PBE gives substitutional phosphorus on the sulfur site (PS) (site 4 of 4) in ordered Cd0.4Zn0.6S0.8Se0.2 in No. 8 (1 out of 12) a lattice constant a of 6.912 Å, a unit cell dimension b of 3.991 Å, a unit-cell edge length c of 16.89 Å, a mean dopant–neighbour distance over the 4 closest atoms of 2.343 Å and a relative change in mean atomic volume of -0.003 %.

PBE gives a 2D sheet of TaSn2S3Se3 a lattice constant a of 3.651 Å, a unit cell dimension b of 20.08 Å and a height difference Δz between the highest and lowest atoms of 3.356 Å.

PBE predicts that TaNb2N3 in Cm has a lattice constant a of 10.72 Å, a unit cell dimension b of 2.914 Å and a unit-cell edge length c of 8.735 Å.

PBE predicts that CoPdGeSi in No. 99 has a lattice constant a of 3.279 Å, a unit-cell edge length c of 5.097 Å, a ρ of 8.059 g/cc, a nearest-neighbor distance averaged over all atoms of 2.398 Å and a minimum distance between any two atoms of 2.357 Å.